DFT results

[HSE] PtAu intermetallic in P6₃/mmc, No. 194 (remark: doubtful: it includes the strain energy of another functional's geometry): energy per atom referenced to the CuPt-type structure = 12.63 meV/atom